First-principles data

We ran rev-vdW-DF2 on CH<sub>3</sub>CH<sub>2</sub>CH<sub>2</sub>* → CH<sub>3</sub>CH<sub>2</sub>CH* + H* on N/Ti-terminated TiN(100) (remark: this method missed its lab check) and found that its transition-state energy relative to the adsorbed reactant is 1.85 eV.
We ran RPBE + dilute-defect thermodynamics with r²SCAN vibrations on Ti on Si's site in TiSi2 in Cmcm (site of multiplicity 4 and symmetry m2m, lowest such form found) (remark: not checked against measurements) and found that its log10 of the equilibrium defect concentration per lattice site at 400 °C in the stoichiometric crystal is -14.3, its log₁₀ of the thermal-equilibrium defect concentration per lattice site at 400 °C for an 0.2 at.% Si excess is -19.7 and its log₁₀ of the thermal-equilibrium defect concentration per lattice site at 400 °C for an 0.2 at.% Ti excess is -3.6.
We ran ωB97M(2)//PBE0-D3(BJ) on the gas-phase reaction SiCpCl3 → SiCl3 + Cp (remark: not checked against measurements) and found that its bond dissociation energy at 298 K (as an enthalpy) is 326.2 kJ mol⁻¹.
We ran PBEsol on a random distribution of Al on the Ta sublattice of Ta in #229 (3.0 per 100 lattice sites) and found that its shortest Al–Al distance is 2.89 Å, its shortest Al–Ta distance is 2.82 Å and its shortest Ta–Ta distance is 2.78 Å.
When wurtzite GaN with Zn on 8.33% of the cation sites and Ti on 8.33% of the cation sites (stress-free, one quasi-random Ga40Zn4Ti4N48 cell, uniform polarization reversal through the layered hexagonal structure) is calculated with r²SCAN+rVV10, the average anion displacement during polarization switching, measured against the cations is 1.258 Å and the anion effective charge Z<sub>eff</sub> averaged over its displacement is -2.99 e.
When gaseous Pd(OAc) (name: (acetato)palladium) is calculated with ωB97M-V//ωB97X-D3(BJ) (remark: not checked against measurements), the adiabatic ionization potential is 8.62 eV, the EA_ad (rearranged anion structure) is 1.35 eV and the anion VDE (rearranged anion structure) is 2.33 eV.
We ran a collision-limit estimate on r²SCAN-D4//PBE0-D3(BJ) on the gas-phase reaction InFCl2 → InFCl + Cl (remark: not checked against measurements) and found that its log10 of an upper bound on the high-pressure rate constant in s⁻¹ at 200 °C is -21.6, its log10 of an upper bound on the high-pressure rate constant in s⁻¹ at 300 °C is -14.9 and its log10 of an upper bound on the high-pressure rate constant in s⁻¹ at 400 °C is -10.1.
We ran CCSD(T)//PBE0-D3(BJ) on the gas-phase reaction [CdMe2]2 → 2 CdMe2 (remark: not checked against measurements; the dimer is a loose pair) and found that its ΔH_298K of dissociation is 11.5 kJ mol⁻¹.
When SiHCl<sub>3</sub> adsorbed on the clean m-ZrO<sub>2</sub>(-111) surface (coverage 0.75 per nm², reacted: split into SiHCl2 (on O and Zr) and Cl (on Zr), 1 Si-Cl bond opened) is calculated with r²SCAN+rVV10 (remark: not checked against measurements; other products may be lower), the reactive adsorption energy relative to the gas-phase molecule (negative = exothermic) is -2.90 eV.
When LaPt4Ge12 in Im-3 (r2SCAN structure) is calculated with HSE06 + Boltzmann transport with a constant relaxation time (remark: the same calculation in r2SCAN missed its lab check on Hall coefficients for a constant mean free path), the ordinary R<sub>H</sub> at 295 K (low-field limit, negative if electron-like) is 0.732 ×10⁻¹⁰ m³/C.
When Mo(CO)6 adsorbed on a full inhibitor layer of methanethiol (bound by MeSH + OH* → CH3S* + H2O; 4.5 per nm²) on a-Al<sub>2</sub>O<sub>3</sub> with a surface OH coverage of 7.2 per nm² (1.11 nm² cell, gas at 10 Pa) is calculated with transition-state theory on ωB97M-V//r²SCAN+rVV10 (remark: not checked against measurements; one patch of a glass that a learned potential made; the slab has a lower form; with estimated vibrations), the log10 of the equilibrium fractional coverage by the intact molecule at 250 °C, ignoring reactions is -6.0.
We ran PBE0-D3(BJ)//ωB97X-D3(BJ) on the WCl<sub>2</sub>⁺ + Br + 2e⁻ channel in electron ionization of gaseous WCl<sub>2</sub>Br (remark: not checked against measurements) and found that its 0 K thermochemical threshold energy is 11.84 eV.
When a C atom (bonded to 3 H and C; 4.5 Å above the adsorbate-free surface's top heavy atom) of intact adsorbed acetylacetone (enol) on Ru(0001), with a quarter layer of O in hcp hollows (2×2) (coverage 0.99 per nm²) is calculated with PBEsol ΔSCF on r²SCAN+rVV10 geometries (remark: not checked against measurements; the hole is probably overscreened in this small cell; a charge-transfer final state, so the main line may lie higher), the core-level C 1s binding-energy shift (relative to C bonded to 3 H and C in gaseous Hacac, 1.49 Å from its heavy neighbour, after adding the adsorbate-free surface's work function) is -0.01 eV.
We ran scalar-relativistic CCSD(T) on a pair of neutral Ti and Pb atoms in vacuum (lowest electronic state found, relative to the separate atoms) (remark: not checked against measurements) and found that its potential energy of interaction with the atoms 0.45 Å apart is 3284.0 eV, its potential energy of interaction with the atoms 0.5 Å apart is 2395.1 eV, its potential energy of interaction with the atoms 0.6 Å apart is 1341.0 eV, its potential energy of interaction with the atoms 0.7 Å apart is 772.5 eV, its potential energy of interaction with the atoms 0.8 Å apart is 465.8 eV and its potential energy of interaction with the atoms 0.9 Å apart is 293.9 eV.
When gaseous BCl2(StBu)⁺ (doublet, cation of: (tert-butanethiolato)dichloroborane) is calculated with ωB97X-D3(BJ), the central atom–ligand distance d(B–Cl) is 1.705 Å, the B–S distance is 1.886 Å, the Cl-B-Cl bond angle is 128 °, the smallest ∠(Cl–B–S) is 115 ° and the largest angle subtended at B by Cl and S is 117 °.
We ran HISS on N on O's site with added F near the interface of amorphous SiO2 on amorphous InGaZnO4 (model 2) (1.5 Å into the amorphous InGaZnO4 from interface 1) (remark: one site in one model; an unsure charge correction; includes a wider rearrangement of the stack; its depth differs with its charge; not checked against measurements) and found that its fluorine binding energy (positive when bound, relative to the free atom) for E<sub>F</sub> at the top of the valence band of amorphous InGaZnO<sub>4</sub> is 3.85 eV.